DFT results

Calculations on the (101̄4) facet of magnesium cadmium oxide MgCdO₂ [No. 166] with r²SCAN yield an E_surf of 0.84 J/m². With r²SCAN+rVV10, we obtain for the (110) facet of barium bismuth oxide Ba₅Bi₂O₂ [No. 123] an E_surf of 0.63 J/m². With r²SCAN+rVV10, we obtain for the Ca-La-Ni compound Ca₂LaNi₅ [No. 164] an E_f of -0.12 eV per atom. Calculations on the indium aluminum oxide InAlO₃ [No. 161] with r²SCAN yield an E_f of -2.53 eV per atom.